DFT results

With r²SCAN, we obtain for orthorhombic NH₄At [Imm2, orthorhombic] ((001)-plane biaxial strain: -2%) a strain energy E_s of 0.895 meV/atom and a mean in-plane normal stress in the tension-positive convention of -0.428 GPa.
With r²SCAN, we obtain for tetragonal CaAu₃B [P4mm, tetragonal] (remark: without LO-TO splitting) a highest-frequency Γ mode without LO–TO splitting of 486 cm^-1.
With revTPSS, we obtain for rhombohedral In₄Ga₃Sb₃As₄ [R3m, rhombohedral] a theoretical bandgap of 0.0 eV.
With MACE-MPA-0 (machine-learned potential), we obtain for tetragonal TiTaCd₂ [P4/mmm, tetragonal] a volume of 19 Å^3/atom.
With WC, we obtain for hexagonal BaPdO₃ [P6₃mc, hexagonal] a ΔH_f of -1.7 eV/atom.
With MS2, we obtain for monoclinic barium bismuth oxide [C2/m, monoclinic] (remark: doubtful: it includes the strain energy of another functional's geometry) a ΔH_f of -2.0 eV/atom.
With PBEsol, we obtain for trigonal B₃PAsSb [P3m1, trigonal] an effective mass of electrons of 0.31 m_e.
With PBEsol, we obtain for tetragonal MgCu₂GeTe₄ [I4̄2m, tetragonal] (+4.5% equibiaxial strain in (001), other strain components zero) (remark: without LO-TO splitting) a highest-frequency Γ mode without LO–TO splitting of 220 cm^-1.